{"formula": "monoclinic intermetallic CoNi5Ga", "sg": "Cm, monoclinic", "xc": "r2SCAN", "remark": "the magnetic order is undecided", "highest magnetic moment on any atom [μB]": 1.98, "magnetic polarization J [T]": 0.66, "absolute value of the spin polarization at E_F [%]": 67, "ferromagnetic stabilization energy relative to the lowest competing magnetic order [meV per magnetic atom]": 4}
{"formula": "Pd6In2B", "sg": "P-3m1", "xc": "r2SCAN", "V/N [Å^3/atom]": 15.2}
{"formula": "NaCuMn2O6", "sg": "R3", "xc": "r²SCAN+U", "V/N [Å^3/atom]": 12.1}
{"formula": "monoclinic gadolinium molybdenum carbide (Gd2Mo2C3)", "sg": "C2/m, monoclinic", "xc": "r2SCAN", "heat of formation [eV per atom]": -0.38}